Calculated properties

r2SCAN+rVV10 run on KNdSiS4 (P21) finished: electron density of states mass = 2.0 m_e, effective density of conduction states at 300 K = 7e+19 per cm³, distance to the next conduction band = 0.50 eV, hole mass = 1.1 m_e, hole density of states mass = 4.6 m_e, effective density of valence states at 300 K = 2.4e+20 per cm³
r2SCAN+rVV10 run on C14H8CdN4O4 (P21/c) finished: electron density of states mass = 6.2 m_e, effective density of conduction states at 300 K = 3.9e+20 per cm³, distance to the next conduction band = 0.00 eV, hole mass = 4.7 m_e, hole density of states mass = 5.6 m_e, effective density of valence states at 300 K = 3.4e+20 per cm³
r2SCAN+rVV10 run on C16H4F10N4 (P-1) finished: electron density of states mass = 4.6 m_e, effective density of conduction states at 300 K = 2.5e+20 per cm³, distance to the next conduction band = 1.18 eV, hole mass = 2.8 m_e, hole density of states mass = 9.3 m_e, effective density of valence states at 300 K = 7.1e+20 per cm³
r2SCAN meta-GGA run on TlSr2IO6 (R3) finished: electron density of states mass = 2.3 m_e, effective density of conduction states at 300 K = 8.7e+19 per cm³, distance to the next conduction band = 1.65 eV, hole mass = 5.5 m_e, hole density of states mass = 13 m_e, effective density of valence states at 300 K = 1.2e+21 per cm³
r2SCAN meta-GGA run on Hf2ON2 (P21/c) finished: electron density of states mass = 0.76 m_e, effective density of conduction states at 300 K = 1.7e+19 per cm³, distance to the next conduction band = 0.20 eV, hole mass = 0.82 m_e, hole density of states mass = 0.82 m_e, effective density of valence states at 300 K = 1.9e+19 per cm³
r2SCAN+rVV10 run on RbKCrS3 (C2/c) finished: electron density of states mass = 2.5 m_e, effective density of conduction states at 300 K = 9.7e+19 per cm³, distance to the next conduction band of its spin = 0.19 eV, distance to the conduction bottom of the other spin = 1.37 eV, hole mass = 3.0 m_e, hole density of states mass = 3.6 m_e
r2SCAN meta-GGA run on K2Ac2Hf3O10 (I4/mmm) finished: electron density of states mass = 1.0 m_e, effective density of conduction states at 300 K = 2.5e+19 per cm³, distance to the next conduction band = 0.39 eV, hole mass = 6.1 m_e, hole density of states mass = 9.7 m_e, effective density of valence states at 300 K = 7.6e+20 per cm³
r2SCAN meta-GGA run on Mg2InNbO6 (R3) finished: electron density of states mass = 3.0 m_e, effective density of conduction states at 300 K = 1.3e+20 per cm³, distance to the next conduction band = 0.57 eV, hole mass = 2.5 m_e, hole density of states mass = 4.9 m_e, effective density of valence states at 300 K = 2.7e+20 per cm³
r2SCAN meta-GGA run on Ba3HoRu2O9 (P63/mmc) finished: electron density of states mass = 14 m_e, effective density of conduction states at 300 K = 1.4e+21 per cm³, distance to the next conduction band of its spin = 0.00 eV, hole mass = 4.5 m_e, hole density of states mass = 6.0 m_e, effective density of valence states at 300 K = 3.7e+20 per cm³
r2SCAN meta-GGA run on Cs2NaLuF6 (Fm-3m) finished: electron density of states mass = 0.45 m_e, effective density of conduction states at 300 K = 7.7e+18 per cm³, distance to the next conduction band = 1.02 eV, hole density of states mass = 49 m_e, effective density of valence states at 300 K = 8.5e+21 per cm³, distance to the next valence band = 0.00 eV
r2SCAN+rVV10 run on CaMg2Cl6·12H2O (R-3) finished: electron density of states mass = 0.46 m_e, effective density of conduction states at 300 K = 7.7e+18 per cm³, distance to the next conduction band = 1.37 eV, hole mass = 21 m_e, hole density of states mass = 24 m_e, effective density of valence states at 300 K = 2.9e+21 per cm³
r2SCAN meta-GGA run on K3Mg2H7 (I4/mmm) finished: electron density of states mass = 1.9 m_e, effective density of conduction states at 300 K = 6.6e+19 per cm³, distance to the next conduction band = 0.60 eV, hole mass = 1.2 m_e, hole density of states mass = 2.5 m_e, effective density of valence states at 300 K = 9.7e+19 per cm³